First-principles data

Task: estimate the r²SCAN+rVV10 result for the reaction YCl3* + TMEDA(g) → YCl3(TMEDA)* (TMEDA = tetramethylethylenediamine) at a top Y atom (originally bonded to 5 O) on bare bixbyite Y2O3(111) (1.94 nm² cell) (remark: not checked against measurements; a state may be metastable).
Answer: ΔE of ligand uptake -0.77 eV